Computed values

KNaAu₂Te₂ (Amm2) was studied in PBEsol (remark: doubtful: it relaxed to a cell whose proportions differ from the given one's by over 8%), where its harmonic mean of the directional hole effective masses equals 0.542 m0.
Within rVV10, Ca₂VI₆ (P-31m) (remark: doubtful) is found to have a harmonic mean of the directional hole effective masses of 2.814 m0.